r2SCAN ΔSCF on r2SCAN+rVV10 geometries gives a Ta atom (in C8H24N4Ta; bonded to 4 N, and to Si of the surface) of reacted Ta(NMe2)5 (split into C6H18N3Ta (on Si) and 2 × C2H6N (on Si)) on bare Si(100), with buckled dimers (p(2×2)) (coverage 0.85 per nm²) (remark: not checked against measurements; other products may be lower; less sure for a transition metal in a compound) an initial-state part of the Ta 4f7/2 shift (relative to Ta bonded to 5 N in gaseous Ta(NMe2)5) of 2.57 eV.

LAK on r2SCAN geometries predicts that an O atom (bonded to 2 In and 1 Ga; 3.98 Å from the defect) at interstitial H (charge +1; as a hydroxyl; nearest metals Ga at 2.4 Å, Ga at 2.6 Å, In at 2.7 Å, In at 2.8 Å and In at 2.8 Å) in amorphous-phase InGaZnO₄ (remark: such values missed their lab check; a learned potential made the glass) has a ¹⁷O quadrupolar coupling constant C_Q of 3.32 MHz.

DFT (LDA) gives Gd-doped wurtzite GaN with Gd on 33.3% of cation sites ((0001) film at -1% biaxial strain, one quasi-random Ga32Gd16N48 cell) (remark: the same calculation in r2SCAN+rVV10 missed its lab check) an ε∞ perpendicular to c of 6.73 and a high-frequency dielectric constant parallel to the c axis of 6.78.

transition-state theory with Eckart tunneling on PW6B95-D3(BJ)//ωB97X-D3(BJ) gives the vapor-phase ligand metathesis of MoO₂F₂ with SiH₂Cl₂ giving MoH(O)₂F and SiHCl₂F (remark: not checked against measurements) a base-10 logarithm of the limiting high-pressure rate constant k∞ in cm³ molecule⁻¹ s⁻¹ at 100 °C of -23.5, a base-10 logarithm of the limiting high-pressure rate constant k∞ in cm³ molecule⁻¹ s⁻¹ at 200 °C of -21.7, a base-10 logarithm of the limiting high-pressure rate constant k∞ in cm³ molecule⁻¹ s⁻¹ at 300 °C of -20.6 and a base-10 logarithm of the limiting high-pressure rate constant k∞ in cm³ molecule⁻¹ s⁻¹ at 400 °C of -19.7.

ωB97M-V//r2SCAN+rVV10 gives the ligand transfer F* + Si(CH3)4 → CH3* + SiF(CH3)3, which hands CH3 to a top Ga atom (originally bonded to 3 F and 2 O) on (010) surface of fluorinated β-Ga₂O₃, 11.6 F atoms/nm² (1.37 nm² cell) (remark: not checked against measurements; the product has a lower form; the surface is metastable, as it has a lower form) a reaction energy from the separated reactants to the separated products of 0.05 eV and a product desorption energy of 1.57 eV.

scalar-relativistic LDA gives a single gas-phase pair of neutral Na and Lu atoms (lowest electronic state found, classical scattering by the repulsive part of the potential, by centre-of-mass energy) (remark: not checked against measurements) a momentum transfer cross-section σmt at a collision energy of 100 eV of 3.51 Å², a momentum transfer cross-section σmt at a collision energy of 300 eV of 2.03 Å², a momentum transfer cross-section σmt at a collision energy of 1000 eV of 1.06 Å² and a momentum transfer cross-section σmt at a collision energy of 3000 eV of 0.529 Å².

optB88-vdW on rev-vdW-DF2 geometries gives an ordered monolayer of the carboxylic acid C11H5F17O2 (R-COOH → RCOO* + ½ H2, R = 1H,1H,2H,2H-perfluorodecyl) on clean Cu(111) (2.6 molecules per nm², 1 per cell) (remark: not checked against measurements) a SAM formation energy per molecule vs the unfunctionalized surface and gas-phase precursor (negative if exothermic) of -1.55 eV.

DFT-HSE06 predicts that interstitial H near the interface of SiO2 on Si(001) under 1.5% biaxial tension (8.2 Å into the Si from interface 1, bonded to 2 Si at charge +1, bonded to 1 Si at charge -1) (remark: one site in one model) has a total spin magnetization in charge state 0 of 1 Bohr magnetons, a shortest bond length of the H atom, to Si, charge state 0 of 1.62 Å, an IAO charge on the hydrogen atom (q = 0) of -0.11 e and a maximum Hirshfeld spin moment on a single atom (Si), charge state 0 of 0.18 Bohr magnetons.

PBE0-D3(BJ) gives gaseous [MoCl4]2 (remark: a ground state's spin is unsure) a shortest Mo-Cl bond in the coordination sphere of the central atom of 2.228 Å, a longest Mo-Cl bond length, centre to ligand of 2.628 Å, an intrinsic atomic orbital partial charge on the central molybdenum of 1.10 e, a QTAIM atomic charge q(Mo) at the central atom of 1.88 e and a through-space distance between the two central atoms of 3.786 Å.

CCSD(T)//ωB97X-D3(BJ) gives the gas-phase electron-impact dissociative ionization e + MoOF₃ → MoOF₂⁺ + F + 2e (remark: not checked against measurements; some of this molecule's thresholds have a large triples correction) a thermodynamic threshold (T = 0 K) of 14.15 eV.

ωB97M-V//ωB97X-D3(BJ) gives the gas-phase dissociation EtCOMe⁺ → CH3CO⁺ + C2H5 (parent molecule: 2-butanone) (remark: not checked against measurements) a reaction energy for dissociation at 0 K of 1.06 eV.

DFT-r2SCAN gives the asymmetric 61.9° grain boundary (1 -5 5)/(-7 -1 1) (Σ17) in L12 Al3Lu (remark: not checked against measurements; may depend on the cell's size) a GBE of 0.75 J/m².